First-principles data

| Crystal | Symmetry | System | Theory | Remark | Nearest-neighbor Sr-Se distance (charge state -1) [Å] | Displacement of Sr from the lattice site in charge state -1 [Å] |
|---|---|---|---|---|---|---|
| 2H-MoSe2 | P63/mmc | Sr on Mo's site | r2SCAN+rVV10 | this charge state isn't settled | 2.78 | 0.03 |